{"compound": "MgO (magnesium oxide)", "space_group": "Fm-3m", "system": "vacant oxygen site next to magnesium-site boron (VO–BMg), charge +2, spin 1/2, about Cs symmetry, nucleus: B with 3 O at 1.40 Å and 3 Mg at 2.44 to 2.45 Å, part of the defect, 4.87 Å from the atom with the most spin", "method": "HSE06 hybrid DFT", "remark": "in a test radical the isotropic part was over 25% off the all-electron value", "a_iso(¹¹B) [MHz]": -1.48, "¹¹B anisotropic hyperfine constant b (A∥ = a + 2b) [MHz]": 0.70}
{"compound": "gaseous SeCl(NHtBu)", "system": "name: (tert-butylamido)chloroselenium", "method": "B2GP-PLYP-D3(BJ)//ωB97X-D3(BJ)", "remark": "not checked against measurements", "vertical ionization energy [eV]": 8.59, "AEA to a weakly bound anionic complex of fragments [eV]": 1.86, "vertical electron detachment energy of the weakly bound anionic fragment complex [eV]": 4.30}